DFT results

We ran PBEsol on layered hexagonal (held flat) GaN with Y on 50% of the cation sites (stress-free, one quasi-random Ga24Y24N48 cell) (remark: not checked against measurements) and found that its energy relative to the wurtzite phase is 124.3 meV per formula unit.
We ran HSE06 on r2SCAN+rVV10 geometries on layered hexagonal ZnO doped with 50 cat% Be, held flat (cell and ions relaxed to zero stress, single Zn24Be24O48 SQS cell) (remark: not checked against measurements) and found that its energy relative to the wurtzite phase is 208.1 meV per formula unit.
When ZB AlN containing 12.5% zinc and 12.5% titanium (cation basis) (cell and ions relaxed to zero stress, single Al36Zn6Ti6N48 SQS cell) is calculated with PBEsol (remark: not checked against measurements), the energy relative to the wurtzite phase is 9.3 meV per formula unit.
When AlN with dual cation substitution by Mg (12.5%) and Zr (12.5%) in the layered-hexagonal (h-BN-type) phase, layers held planar (cell and ions relaxed to zero stress, single Al36Mg6Zr6N48 SQS cell) is calculated with r2SCAN+rVV10 (remark: not checked against measurements), the energy relative to the wurtzite phase is 116.9 meV per formula unit.
We ran PBEsol on zb-AlN:B with B on 8.33% of cation sites (cell and ions relaxed to zero stress, single Al44B4N48 SQS cell) (remark: not checked against measurements) and found that its energy relative to the wurtzite phase is 53.2 meV per formula unit.
We ran r2SCAN+rVV10 on rock-salt GaN doped with 29.2 at.% Sc (cation basis) (cell and ions relaxed to zero stress, single Ga34Sc14N48 SQS cell) (remark: this method missed its lab check) and found that its energy relative to the wurtzite phase is 409.9 meV per formula unit.
When Ca/Ti co-doped rocksalt AlN with 12.5% Ca and 12.5% Ti on the cation sites (cell and ions relaxed to zero stress, single Al36Ca6Ti6N48 SQS cell) is calculated with PBEsol (remark: the same calculation in r2SCAN+rVV10 missed its lab check), the energy relative to the wurtzite phase is 158.4 meV per formula unit.
When zb-ZnO:Mg with Mg on 50% of cation sites (cell and ions relaxed to zero stress, single Zn24Mg24O48 SQS cell) is calculated with HSE06 on r2SCAN+rVV10 geometries (remark: not checked against measurements), the energy relative to the wurtzite phase is 41.2 meV per formula unit.
We ran r2SCAN+rVV10 on layered hexagonal (held flat) GaN with In on 50% of the cation sites (stress-free, one quasi-random Ga24In24N48 cell) (remark: not checked against measurements) and found that its energy relative to the wurtzite phase is 372.0 meV per formula unit.
We ran LDA on layered hexagonal Ga0.75Sc0.25N doped with 8.33 cat% In, held flat (cell and ions relaxed to zero stress, single Ga32Sc12In4N48 SQS cell) (remark: not checked against measurements) and found that its energy relative to the wurtzite phase is 245.7 meV per formula unit.
We ran r2SCAN on layered hexagonal Ga0.75Sc0.25N doped with 2.08 cat% Lu, held flat (cell and ions relaxed to zero stress, single Ga35Sc12LuN48 SQS cell) (remark: not checked against measurements) and found that its energy relative to the wurtzite phase is 266.9 meV per formula unit.
When zb-ZnO:Mg with Mg on 25% of cation sites (cell and ions relaxed to zero stress, single Zn36Mg12O48 SQS cell) is calculated with PBEsol (remark: not checked against measurements), the energy relative to the wurtzite phase is 16.2 meV per formula unit.